| Crystal | Case | Functional | Remark | Result |
|---|---|---|---|---|
| indium zinc oxide (amorphous, 1 In per 3 Zn) | Zn atom (bonded to 4 O; 2.75 Å from the defect) at an O vacancy holding two H (charge +2; as one H on metal and a hydroxyl; the missing O was bonded to 3 In and 1 Zn; nearest metals Zn at 2.1 Å, In at 2.1 Å, In at 2.2 Å, In at 2.7 Å and Zn at 2.8 Å) | LAK on r2SCAN geometries | such values missed their lab check; a learned potential made the glass | quadrupole coupling C_Q of ⁶⁷Zn 16.8 MHz |
| wurtzite AlN(0001) capacitor with short-circuited V(110) electrodes | 8 cation planes thick, bcc V strained to fit the film, abrupt single-domain model, at the interface that the polarization points toward | r2SCAN+rVV10 | not checked against measurements | areal density of contacts from the film's Al to the electrode's V 31.5 per nm²; shortest length of contacts from the film's Al to the electrode's V 2.77 Å; mean length of contacts from the film's Al to the electrode's V 2.99 Å |
| a-TiO2 with a surface OH coverage of 4.1 per nm² | H2O adsorbed on a full inhibitor layer of aniline (bound by aniline + OH* → C6H6N* + H2O; 2.7 per nm²), 1.46 nm² cell, gas at 10 Pa | transition-state theory on rev-vdW-DF2//r2SCAN+rVV10 | r2SCAN+rVV10 missed its lab check on layers' densities and losses; one patch of a glass that a learned potential made | log10 of the equilibrium fractional coverage by the intact molecule, ignoring reactions (250 °C) -6.9 |
| In-Ga-Zn oxide (amorphous, 1:4:1 metal atomic ratio) | O atom (bonded to 1 In and 2 Ga; 2.94 Å from the defect) at an O vacancy (charge 0; the missing O was bonded to 1 In and 2 Ga; nearest metals Ga at 1.3 Å, Ga at 1.6 Å, In at 2.2 Å, In at 3.4 Å and Ga at 3.4 Å) | LAK on r2SCAN geometries | such values missed their lab check; a learned potential made the glass | quadrupole coupling C_Q of ¹⁷O 3.96 MHz |
| the gas-phase reaction SnH3Br → SnH2Br + H | - | ωB97M(2)//PBE0-D3(BJ) | - | bond dissociation enthalpy at 298 K 311.7 kJ/mol |
| amorphous MoO3 with 4.1 OH per nm² (a model of molybdenum's native oxide) | reaction MoOCl4 → MoOCl3* + Cl*, 1.46 nm² cell, gas at 10 Pa | transition-state theory on rev-vdW-DF2//r2SCAN+rVV10 | this method missed its lab check on sticking probabilities; from a constrained structure, not a true saddle; one patch of a glass that a learned potential made; the product can fall back, so it assumes a further step that takes 1 s; with estimated vibrations | log10 of the net rate per site in s⁻¹, ignoring competing reactions (150 °C) -4.7; log10 of the net rate per site in s⁻¹, ignoring competing reactions (250 °C) -6.4; log10 of the net rate per site in s⁻¹, ignoring competing reactions (350 °C) -7.6; log10 of the net rate per site in s⁻¹, ignoring competing reactions (450 °C) -8.4 |
| the gas-phase ion-pair formation e⁻ + tBu-dad → (CH3)3CNCHCNC(CH3)3⁺ + H⁻ + e⁻ | parent molecule: 1,4-di-tert-butyl-1,4-diazabutadiene | B2GP-PLYP-D3(BJ)//ωB97X-D3(BJ) | not checked against measurements | thermochemical threshold energy at 0 K 8.92 eV |
| non-crystalline Zn2SiO4 | reaction Si-O + HF → Si-F + H-O of one molecule with one Si-O bond, at one 1.63 Å bond picked as typical, with the attacked Si bonded to 4 O, and the leaving O to 1 Si and 2 Zn at angles of 122° and 129° to the bond | PBE0-D3(BJ) on r2SCAN+rVV10 geometries | not checked against measurements; a learned potential made the glass; other bonds change too; the search is unsure in glasses with a metal; the molecule is no longer intact at the start | energy of the molecule beside the bond before it reacts (relative to the free gas and the empty glass) 1.38 eV |
| elementary step acacH* → acac* + H* on the (0001) surface of cobalt | Hacac: acetylacetone (enol), acac: acetylacetonate | rev-vdW-DF2 | not checked against measurements | reaction energy (each species adsorbed separately) -0.69 eV |
| P at the Σ3 (112)[1-10] symmetric tilt grain boundary in fcc Ir | interstitial, 2.76 solute atoms per nm² | PBEsol + Landauer transport | the same calculation in r2SCAN missed its lab check on pure metals' clean boundaries; may not be converged | specific resistance added to the clean boundary's -0.108 fΩ m²; specific resistance 0.455 fΩ m²; mean electron reflection probability 47.8 %; Landauer conductance per area 1.050 ×10¹⁵ S/m² |
| In-Ga-Zn oxide (amorphous, 10:1:1 metal atomic ratio) | In atom (bonded to 6 O; 2.60 Å from the defect) at interstitial H (charge -1; as a hydroxyl; nearest metals Zn at 2.5 Å, In at 2.6 Å, In at 2.7 Å, In at 3.4 Å and In at 3.6 Å) | HSE06 on r2SCAN geometries | such values missed their lab check, which had only other elements; a learned potential made the glass; it may ionize in a larger cell; metals trap two of the electrons, and in HSE06 such forms are almost never as stable as charge +1; includes a lasting rearrangement of the glass | quadrupole coupling C_Q of ¹¹⁵In -157 MHz |
| PH3 on Si-terminated RhSi(011) in the MnP structure, indexed with b < a < c | - | rev-vdW-DF2 | this method missed its lab check | adsorption energy (negative if bound) -1.12 eV |
| gaseous SiH3(OAc) | name: (acetato)silane | ωB97X-D3(BJ) | - | largest H-Si-O angle 156 degrees; O-Si-O angle 53 degrees |
| gallium zinc oxide (amorphous, 2 Ga per 1 Zn) | O atom (bonded to 1 Ga and 2 Zn; 3.79 Å from the defect) at an O vacancy holding two H (charge +2; as one H on metal and a hydroxyl; the missing O was bonded to 3 Ga; nearest metals Ga at 1.6 Å, Ga at 2.0 Å, Ga at 2.3 Å, Zn at 3.1 Å and Ga at 3.2 Å) | LAK on r2SCAN geometries | such values missed their lab check; a learned potential made the glass | quadrupole coupling C_Q of ¹⁷O 4.94 MHz |
| wurtzite GaN with Y on 41.7% of the cation sites | stress-free, one quasi-random Ga28Y20N48 cell, uniform polarization reversal through the layered hexagonal structure | r2SCAN+rVV10 | this method missed its lab check; real films switch at far lower fields | intrinsic coercive field from the path's steepest slope (forward) 17.6 MV/cm; intrinsic coercive field from the path's steepest slope (backward) 20.0 MV/cm |
| CF4 adsorbed on amorphous Si3N4 with 4.3 NH2 and 4.3 NH per nm² | coverage 0.86 per nm², intact | r2SCAN+rVV10 | one small patch, and a learned potential made the glass; the surface is metastable, as it has a lower form | deformation energy of the surface -0.01 eV; deformation energy of the adsorbate 0.01 eV; interaction energy of the deformed adsorbate and surface -0.31 eV; nonlocal dispersion term of the adsorption energy -0.22 eV; zero-point energy change on adsorption 0.02 eV; highest harmonic wavenumber of the adsorbate 1262 cm-1 |